According to DFT (r2SCAN), Na4CuO3 (space group Cc) has an average Cu-site bond length (3 nearest neighbors) of 1.871 Å.